Simulation summary

* Y<sub>2</sub>TaNbO<sub>8</sub> [#1], 1/1 superlattice: MACE-MPA-0 (machine-learned potential) G<sub>H</sub> 70.83 GPa, VRH-averaged elastic modulus E 182.8 GPa, Γ-point frequency of the computational cell's topmost phonon branch 742.7 1/cm
* InAlP2 [P-4m2]: PET-OMAD-S (machine-learned potential) volume 22.8 A^3/atom